Computed values

Within B3LYP-D4/C-PCM with 12 explicit outer waters, aqueous-phase [TiCl(OH)2(H2O)3] (six-coordinate octahedral, total spin 1/2) is found to have a Ti–Cl bond length (avg.) of 2.890 Å, an average Ti–OH bond length of 1.917 Å, a ⟨r(Ti–OH2)⟩ of 2.165 Å, a number of H-bonds donated by the solute to the outer waters of 8 and a H-bond count with outer waters (solute as acceptor) of 6.